First-principles data

- Ru [P63/mmc], F-S pair (F off-centre on a vacant Ru site and S on Ru's site), 96-site supercell, 2.53 Å apart, on lattice sites 2.71 Å apart, sharing no host neighbours, F beside 3 Ru: r2SCAN meta-GGA d_min(S-Ru) 2.28 Å, displacement of S from the ideal lattice site 0.62 Å